First-principles data

At the r2SCAN+rVV10 level, Sc5SiTe4 (R-3m) shows a formation energy from the elements of -1.27 eV atom⁻¹. According to DFT-r2SCAN, HgIn2GeN4 (I-42m) has a formation energy from the elements of 0.08 eV atom⁻¹. According to DFT-r2SCAN, MnPt5 (Cmmm) has a formation energy from the elements of -0.36 eV atom⁻¹. At the DFT-r2SCAN level, La2NiSi2 (C2/m) (non-spin-polarized) shows a formation energy from the elements of -0.76 eV atom⁻¹. At the DFT-HSE06 level, ZrTaO4 (P2_1/c) shows a formation energy from the elements of -3.05 eV atom⁻¹. At the r2SCAN+rVV10 level, Sn2SeS (Pmc2_1) shows a formation energy from the elements of -0.49 eV atom⁻¹. At the r2SCAN+U level, beta-iron(II) molybdate shows a formation energy from the elements of -1.84 eV atom⁻¹. As measured, it has a formation enthalpy of -1060.2 kJ/mol (monoclinic, 298 K). At the r2SCANh level, Ca8Mg8GeO4(AsO4)7F8 (C2) shows a formation energy from the elements of -2.72 eV atom⁻¹. According to DFT-HSE06, CuAu2SbS4 (I-42m) has a formation energy from the elements of -0.04 eV atom⁻¹. At the DFT-r2SCAN level, InZr4S8 (R-3m) shows a formation energy from the elements of -1.65 eV atom⁻¹. At the PBE0 level, CoSc8Al7F48 (R-3) shows a formation energy from the elements of -3.88 eV atom⁻¹. At the DFT-HSE06 level, Sr14Nb6O29 (P1) shows a formation energy from the elements of -2.95 eV atom⁻¹. According to DFT-r2SCAN, Ba2SrUO6 (R-3) has a formation energy from the elements of -3.34 eV atom⁻¹. Experimentally, Ba2SrUO6 (perovskite type) has a formation enthalpy of -3257.3 kJ/mol (298.15 K, solution calorimetry). At the DFT-r2SCAN level, CuZnSb (F-43m) shows a formation energy from the elements of -0.03 eV atom⁻¹. According to DFT-r2SCAN, Ca3Pd2Zn9 (Immm) has a formation energy from the elements of -0.40 eV atom⁻¹. According to DFT-r2SCAN, NaAg5In7 (Imm2) has a formation energy from the elements of -0.09 eV atom⁻¹. At the DFT-r2SCAN level, V3S4 (P63/m) shows a formation energy from the elements of -1.26 eV atom⁻¹. According to DFT-r2SCAN, SrPtIn (Pnma) has a formation energy from the elements of -0.88 eV atom⁻¹. At the DFT-r2SCAN level, YNi6Ge4 (R-3m) shows a formation energy from the elements of -0.34 eV atom⁻¹. According to DFT-r2SCAN, Cu4GaP10 (R3m) has a formation energy from the elements of -0.15 eV atom⁻¹. At the DFT-r2SCAN level, Mn3SiC (R-3m) shows a formation energy from the elements of -0.08 eV atom⁻¹. At the DFT-r2SCAN level, Be15RuO16 (Cm) shows a formation energy from the elements of -2.69 eV atom⁻¹. At the r2SCAN+U level, Li5Fe3Ti2O10 (P-1) shows a formation energy from the elements of -2.37 eV atom⁻¹. At the DFT-r2SCAN level, Mg3Ag6In (P2_1/m) shows a formation energy from the elements of -0.14 eV atom⁻¹.